{"compound": "RhIn₂", "space_group": "Cmc2₁, no. 36", "system": "under uniaxial strain of -1.5% in the [001] direction", "method": "DFT (r2SCAN)", "a [angstrom]": 3.042, "cell length b [angstrom]": 13.27, "cell parameter along the c axis [angstrom]": 6.559, "theoretical density [g cm⁻³]": 8.343, "mean NN distance [angstrom]": 2.665, "shortest In–neighbor distance in the first coordination shell [angstrom]": 2.649}
{"compound": "Cs₂RbTlCl₄", "space_group": "I4/mmm, no. 139", "method": "hybrid DFT (HSE06)", "a [angstrom]": 6.833, "cell parameter along the c axis [angstrom]": 13.66, "theoretical density [g cm⁻³]": 3.633, "mean NN distance [angstrom]": 3.382, "shortest Tl–neighbor distance in the first coordination shell [angstrom]": 3.329, "maximum first-shell Tl–neighbour separation r_max [angstrom]": 3.416}
{"compound": "Mg₂SSe", "space_group": "P4̄m2, no. 115", "system": "under uniaxial strain of -2.4% in the [001] direction", "method": "DFT (r2SCAN)", "a [angstrom]": 4.140, "cell parameter along the c axis [angstrom]": 5.648, "theoretical density [g cm⁻³]": 2.738, "mean NN distance [angstrom]": 2.485, "shortest S–neighbor distance in the first coordination shell [angstrom]": 2.464, "maximum first-shell S–neighbour separation r_max [angstrom]": 2.464}
{"compound": "Al₅P₄As", "space_group": "I4̄, no. 82", "system": "0.5 GPa", "method": "DFT (r2SCAN)", "a [angstrom]": 8.698, "cell parameter along the c axis [angstrom]": 5.502, "theoretical density [g cm⁻³]": 2.663, "mean NN distance [angstrom]": 2.373, "shortest As–neighbor distance in the first coordination shell [angstrom]": 2.439, "maximum first-shell As–neighbour separation r_max [angstrom]": 2.439}